DFT results

Q: What does phonons alone in PBEsol, at 300 K, with spin-orbit coupling give for CsCl-type TiOs?
A: The phonon-limited electrical resistivity at 300 K including spin-orbit coupling is 4.64 μΩ·cm and the electronic mean free path ℓ at T = 300 K with spin–orbit interaction is 50.6 nm.

Task: estimate the phonons alone in PBEsol, at 300 K, with spin-orbit coupling result for Ir2 Mg1 Zr1 (space group Fm-3m, cubic).
Answer: phonon-limited electrical resistivity at 300 K including spin-orbit coupling 11.58 μΩ·cm and electronic mean free path ℓ at T = 300 K with spin–orbit interaction 82.0 nm